{"compound": "Na9Tl3NiCo7W6O32", "space_group": "P1", "method": "r²SCAN+U", "magnetic moment [μB per atom]": 0.00}
{"compound": "RbDy2AlO5", "space_group": "P2", "method": "r2SCAN meta-GGA", "remark": "4f moments left out", "magnetic moment [μB per atom]": 0.00}
{"compound": "Fe5PdSb4", "space_group": "Cm", "method": "r2SCAN meta-GGA", "remark": "the magnetic order is undecided", "magnetic moment [μB per atom]": 1.33}
{"compound": "HfO2 (hafnium dioxide)", "space_group": "Pbcn", "method": "r2SCAN meta-GGA", "magnetic moment [μB per atom]": 0.00}
{"compound": "ScW", "space_group": "P4/nmm", "method": "r2SCAN meta-GGA", "remark": "the magnetic order is undecided", "magnetic moment [μB per atom]": 0.40}
{"compound": "ZnFeF5", "space_group": "P-1", "method": "r²SCAN+U", "magnetic moment [μB per atom]": 0.00}
{"compound": "LaRuSiO5", "space_group": "Pbam", "method": "r2SCAN meta-GGA", "magnetic moment [μB per atom]": 0.00}
{"compound": "Tl2MoSe4", "space_group": "P-62m", "method": "r2SCAN meta-GGA", "magnetic moment [μB per atom]": 0.00}
{"compound": "NiIn2GeO6", "space_group": "P21/c", "method": "r²SCAN+U", "magnetic moment [μB per atom]": 0.00}
{"compound": "NiCo2SnO6", "space_group": "Pc", "method": "r²SCAN+U+rVV10", "magnetic moment [μB per atom]": 0.20}
{"compound": "Cr7Ge", "space_group": "P4/mmm", "method": "r2SCAN meta-GGA", "magnetic moment [μB per atom]": 0.25}
{"compound": "Cu6In", "space_group": "Imma", "method": "r2SCAN meta-GGA", "magnetic moment [μB per atom]": 0.00}
{"compound": "HgTa4O11", "space_group": "C2/c", "method": "r²SCANh", "magnetic moment [μB per atom]": 0.00}
{"compound": "La3ScAs4", "space_group": "P-3m1", "method": "r²SCAN+rVV10", "magnetic moment [μB per atom]": 0.00}
{"compound": "antiperovskite manganese copper nitride", "space_group": "Pm-3m", "method": "r2SCAN meta-GGA", "remark": "the magnetic order is undecided", "magnetic moment [μB per atom]": 2.14}
{"compound": "Fe9Sn", "space_group": "C2/m", "method": "r2SCAN meta-GGA", "magnetic moment [μB per atom]": 2.36}